Calculated properties

Within harmonic transition-state theory on r2SCAN+rVV10//rev-vdW-DF2, CuCl* → Cu* + Cl* on θ-CuAl₂(001) (Al-terminated) with 6.2 C₂H₅/nm² preadsorbed (cell cross-section 1.46 nm^2) (remark: the same calculation in rev-vdW-DF2 missed its lab check on clean surfaces' barriers; the layer has a lower arrangement that the search missed; the surface itself rearranges; any barrier to entering the layer is left out) is found to have a log10 of the reactive sticking coefficient at 300 °C, neglecting site blocking by the layer of 0.0. Within harmonic transition-state theory on r2SCAN+rVV10//rev-vdW-DF2, the decomposition of surface-bound HCOOH to surface-bound CHOH and O on Ru(101̄5) with 8.9 coadsorbed CO per nm² (cell cross-section 1.35 nm^2) (remark: the same calculation in rev-vdW-DF2 missed its lab check on clean surfaces' barriers; the barrier may be too high, as the path starts above the reactants' lowest state; the layer rearranges into a higher form than its reference, and a lower one may exist; the search may have missed a lower arrangement of the layer) is found to have a log10 of the reactive sticking coefficient at 300 °C, neglecting site blocking by the layer of -5.0. Within harmonic transition-state theory on optB88-vdW//rev-vdW-DF2, the decomposition of *HCOOH to *HCO and *OH on CH₂CHCH₂-modified Ir(111) (CH₂CHCH₂ coverage 2.9 nm⁻²) (cell cross-section 1.03 nm^2) (remark: the same calculation in rev-vdW-DF2 missed its lab check on clean surfaces' barriers; any barrier to entering the layer is left out) is found to have a log10 of the reactive sticking coefficient at 300 °C, neglecting site blocking by the layer of -2.5. Within harmonic transition-state theory on optB88-vdW//rev-vdW-DF2, the dissociation of adsorbed MoO₂I₂ into adsorbed MoOI₂ and O on Al-precovered Mo(321) (5.4 Al atoms per nm²) (cell cross-section 1.11 nm^2) (remark: the same calculation in rev-vdW-DF2 missed its lab check on clean surfaces' barriers; may be too fast, as any rise to the separated fragments isn't counted) is found to have a log10 of the reactive uptake coefficient per gas-surface collision at T = 300 °C of 0.0. Within harmonic transition-state theory on RPBE//rev-vdW-DF2, the reaction Si3H8* → SiH3SiH2* + SiH3* on Si-terminated Mo3Si(110) precovered with 3.7 N(CH3)2 per nm² (1.35 nm² cell) (remark: the layer rearranges into a higher form than its reference, and a lower one may exist; the search may have missed a lower arrangement of the layer) is found to have a log10 of the reactive sticking coefficient at 300 °C, neglecting site blocking by the layer of -9.3. Within harmonic transition-state theory on RPBE//rev-vdW-DF2, the reaction Rh(EtCp)(chd)* → Rh(cyclo[CH2CHCHCHCHCH])(EtCp)* + H* on Rh(211) precovered with 1.1 (EtCp) per nm² (1.78 nm² cell, chd: 1,3-cyclohexadiene) (remark: may be too fast, as any rise to the separated fragments isn't counted) is found to have a log10 of the reactive sticking coefficient at 300 °C, neglecting site blocking by the layer of -9.9. dissociation of adsorbed SiH₄ into SiH₃* and H* on Si-terminated MoSi₂(112) (tetragonal phase) bearing 1.8 C₆H₆ per nm² (cell cross-section 1.65 nm^2) was studied in harmonic transition-state theory on RPBE//rev-vdW-DF2, where its log10 of the reactive sticking coefficient at 300 °C, neglecting site blocking by the layer equals -8.1. Co(CH₂CHCH₂)(CO)₃* dissociation to Co(CH₂CHCH)(CO)₃* and H* on the Co/Si-terminated CoSi(100) surface at a preadsorbed Cl coverage of 6.4 nm⁻² (cell cross-section 1.56 nm^2) was studied in harmonic transition-state theory on rev-vdW-DF2 (remark: this method missed its lab check on clean surfaces' barriers; the barrier may be too high, as the path starts above the reactants' lowest state; the surface itself rearranges; the layer rearranges into a higher form than its reference, and a lower one may exist; any barrier to entering the layer is left out; may be too fast, as any rise to the separated fragments isn't counted), where its log10 of the reactive sticking coefficient at 300 °C, neglecting site blocking by the layer equals -7.4. Within harmonic transition-state theory on RPBE//rev-vdW-DF2, SiH₂Cl₂(ads) → SiH₂Cl(ads) + Cl(ads) on tetragonal WSi₂(112) (Si termination, Cl precoverage 8.0 nm⁻²) (cell cross-section 1.24 nm^2) (remark: the layer has a lower arrangement that the search missed; the barrier may be too high, as the path starts above the reactants' lowest state; the surface itself rearranges; counts from the reactant's rearranged layer; the top may be too high, as its layer is in a higher form than the reactant's; may include a further rebuilding of the surface) is found to have a log10 of the reactive sticking coefficient at 300 °C, neglecting site blocking by the layer of -33.2.